Calculated properties

hybrid DFT (HSE06) run on interstitial hydrogen near the interface between amorphous Al₂O₃ and the underlying amorphous InGaZnO₄, depth of 2.1 Å in amorphous InGaZnO₄ from interface 1, 1 O neighbor(s) in charge state +1, 1 Zn neighbor(s) in charge state -1 (remark: one site in one model; one charge is only metastable; this method missed its lab check; includes rebonding) finished: E − E_V of amorphous InGaZnO₄ for the vertical 0 → +1 transition = 0.09 eV, lattice relaxation energy following the vertical 0 → +1 transition = 6.00 eV, total mass-weighted displacement, +1/0 = 12.9 amu^½ Å
hybrid DFT (HSE06) run on interstitial H near the amorphous-SiO₂-on-amorphous-InGaZnO₄ interface (model 2), amorphous SiO₂ layer, 1.5 Å away from interface 1, bonded to 1 oxygen atom(s) when the charge is +1 and 1 when it is -1 (remark: one site in one model; one charge is only metastable; the H stays a proton, with its electrons on the stack's own atoms; its depth differs with its charge; this method missed its lab check; includes rebonding) finished: E − E_V of amorphous InGaZnO₄ for the vertical 0 → +1 transition = 1.36 eV, lattice relaxation energy following the vertical 0 → +1 transition = 2.79 eV, total mass-weighted displacement, +1/0 = 13.1 amu^½ Å